Computed values

Compound & Method & Minimum center-to-center spacing of two waveguides at a wavelength of 1550 nm [nm] \\
\hline
CdI2-type silicon disulfide & MPB, on r2SCAN with the gap of HSE06 & 1432 \\